Calculated properties

At the DFT-PBEsol level, B3NPAs [Cm] shows an electronic density of states near the Fermi level (within about 0.4 eV) of 0.085 states/eV per atom.
At the vdW-DF-cx level, Pd6AgAlGa [Fmm2] shows an electronic density of states near the Fermi level (within about 0.4 eV) of 0.360 states/eV per atom.
According to M06-SX, substitutional silver on the iridium site (6-fold site) in Sc4Ir7Ge6 [Im-3m] (7.14% Ag) has an electronic density of states near the Fermi level (within about 0.4 eV) of 0.255 states/eV per atom.
At the DFT-PBEsol level, MoNi2Cu [P4/mmm] shows an electronic density of states near the Fermi level (within about 0.4 eV) of 0.807 states/eV per atom.
At the DFT-PBEsol level, a neutral cobalt vacancy in Co4PtNi4 [I4/mmm] (27-atom cell) shows an electronic density of states near the Fermi level (within about 0.4 eV) of 1.146 states/eV per atom, a spin polarisation in the vicinity of the Fermi level of -55.26 %, a total magnetic moment per cell of 27.28 μB and a maximum local spin moment of 1.831 μB.
According to r²SCAN+SOC, Au4In3SnSb4 [Cm] has an electronic density of states near the Fermi level (within about 0.4 eV) of 0.368 states/eV per atom.
According to DFT (r2SCAN), substitutional germanium on the aluminum site (site 2 of 5) in CoAl7 [P2/m] (7.14% Ge) has an electronic density of states near the Fermi level (within about 0.4 eV) of 0.408 states/eV per atom.
According to DFT-PBEsol, a neutral zinc vacancy (site 6 of 7) in CaPdZn11 [P-1] (26-atom cell) has an electronic density of states near the Fermi level (within about 0.4 eV) of 0.336 states/eV per atom.